We ran DFT-HSE06 on the Sb_{Sn} defect in SnGeSe3 (P-31m, #162) (1-in-6 replacement) (remark: doubtful: it includes the strain energy of another functional's geometry) and found that its ΔE_sub is 0.13 eV.
When the Sn_{Sb} defect (10-fold site) in Ni5Sb2 (P-1, #2) (1-in-8 replacement) is calculated with DFT-r2SCAN, the ΔE_sub is 0.00 eV.
When Ta substituting for Mg in MgO2 (Pa-3) (1 in 8) is calculated with GAM (remark: doubtful: the cell isn't fully relaxed), the ΔE_sub is -1.06 eV.
When the Zn_{Ga} defect in Ga2Al2AsSb3 (P-4m2, #115) (1-in-8 replacement) is calculated with DFT-PBEsol, the ΔE_sub is 0.47 eV.
When B substituting for Ge in SrCu2GeSe4 (Ama2) (1 in 4) is calculated with optB88-vdW (remark: doubtful: it includes the strain energy of another functional's geometry), the ΔE_sub is 0.78 eV.
When Cu substituting for Au in BaAu (Pnma) (1 in 16) is calculated with DFT-r2SCAN, the ΔE_sub is 1.61 eV.
We ran DFT-HSE06 on the Cd_{Ga} defect (next to 2 Ga and 1 Zn) in Y3Zn2Ga4 (C2/m, #12) (1-in-12 replacement) and found that its ΔE_sub is 0.79 eV.
When Ir substituting for Ta in Ba2BiTaO6 (R-3) (1 in 4) is calculated with DFT (LDA) (remark: doubtful: it includes the strain energy of another functional's geometry), the ΔE_sub is 8.62 eV.
When the Ni_{Au} defect (site 1 of 2) in Au3Ag12Cu (P4/mmm, #123) (1-in-6 replacement) is calculated with DFT-HSE06, the ΔE_sub is 1.16 eV.
When Mn substituting for Cr in Nb6MoCr (I4/mmm) (1 in 4) is calculated with DFT-HSE06, the ΔE_sub is 0.19 eV.
When the Ta_{W} defect (site 2 of 2) in Nb2W2S7Te (P3m1, #156) (1-in-6 replacement) is calculated with r²SCAN+D3(BJ), the ΔE_sub is -1.24 eV.
We ran PET-OMat-S (machine-learned potential) on the Fe_{Ni} defect in Ni2PTe2 (P63/mmc, #194) (1-in-12 replacement) (remark: doubtful: it includes the strain energy of another functional's geometry) and found that its ΔE_sub is 0.17 eV.
We ran r²SCAN+D3(BJ) on the Ge_{Al} defect (site 2 of 4) in In3GaAl4P8 (P3m1, #156) (1-in-12 replacement) and found that its ΔE_sub is 2.08 eV.
We ran DFT-HSE06 on the In_{Tl} defect in KTlO2 (R-3m, #166) (1-in-13 replacement) (remark: doubtful: it includes the strain energy of another functional's geometry) and found that its ΔE_sub is -2.46 eV.
We ran DFT (LDA) on In substituting for Al (site 1 of 6) in RhCu3Al6 (P3m1) (1 in 18) (remark: doubtful: it includes the strain energy of another functional's geometry) and found that its ΔE_sub is 0.59 eV.
When Pt substituting for Ti in tetragonal SrTiO3 (I4/mcm) (1 in 8) is calculated with r²SCAN+rVV10, the ΔE_sub is 8.55 eV.
We ran DFT-r2SCAN on the Ru_{Fe} defect in FeIr2 (P-3m1, #164) (1-in-9 replacement) and found that its ΔE_sub is 0.33 eV.
When the Sb_{Si} defect (site 1 of 4) in HfW2TiSi4 (Pm, #6) (1-in-16 replacement) is calculated with r²SCAN+SOC (remark: doubtful: it includes the strain energy of another functional's geometry), the ΔE_sub is 2.45 eV.
We ran DFT-r2SCAN on the Sn_{Sb} defect (site 4 of 7) in InGa5AlSb7 (Cm, #8) (1-in-21 replacement) (remark: doubtful) and found that its ΔE_sub is 0.68 eV.
We ran MACE-MPA-0 (machine-learned potential) on the Mn_{Cr} defect in CrAl3 (I4/mmm, #139) (1-in-8 replacement) and found that its ΔE_sub is -0.35 eV.
We ran rev-vdW-DF2 on the Sb_{Se} defect (site 1 of 3) in a sheet of Hf2SSe3 (1-in-18 replacement) (remark: doubtful: it includes the strain energy of another functional's geometry) and found that its ΔE_sub is 2.71 eV.
We ran r²SCAN+SOC on the Zn_{Ag} defect in Mo7Ag (C2/m, #12) (1-in-4 replacement) (remark: doubtful: it includes the strain energy of another functional's geometry) and found that its ΔE_sub is -1.37 eV.
When F substituting for O (5-fold site) in Rb3FeO3 (C2/m) (1 in 12) is calculated with r²SCAN+rVV10, the ΔE_sub is -0.87 eV.
We ran SevenNet-0 (machine-learned potential) on the Mn_{Ti} defect in TiRhAs (P31m, #157) (1-in-9 replacement) and found that its ΔE_sub is 1.34 eV.
When Cs substituting for Rb in RbKAuSb (P21/m) (1 in 8) is calculated with DFT-PBEsol, the ΔE_sub is -0.06 eV.
When Ge substituting for As (9-fold site) in HfMoAs (P31m) (1 in 9) is calculated with DFT-HSE06 (remark: doubtful: it includes the strain energy of another functional's geometry), the ΔE_sub is 0.83 eV.
We ran DFT-PBEsol on the Al_{Nb} defect in NbS (P3m1, #156) (1-in-18 replacement) and found that its ΔE_sub is 1.66 eV.
When C substituting for N in Ga4NPAs2 (Pmm2) (1 in 4) is calculated with SevenNet-l3i5 (machine-learned potential), the ΔE_sub is 0.92 eV.
We ran DFT-HSE06 on Gd substituting for Zr in monoclinic ZrO2 (P21/c) (1 in 8) (remark: doubtful: it includes the strain energy of another functional's geometry) and found that its ΔE_sub is 3.83 eV.
When Sn substituting for In (site 2 of 5) in In5AlAs4Sb2 (P3m1) (1 in 15) is calculated with DFT-r2SCAN (remark: doubtful), the ΔE_sub is 1.05 eV.
We ran MACE-MPA-0 (machine-learned potential) on the Cu_{Ni} defect (site 3 of 3) in Ca2IrNi4Sb3 (C222, #21) (1-in-12 replacement) and found that its ΔE_sub is 0.23 eV.
When Sb substituting for Se (site 4 of 4) in HfZr2TaSe8 (C2/m) (1 in 16) is calculated with rVV10 (remark: doubtful), the ΔE_sub is 2.18 eV.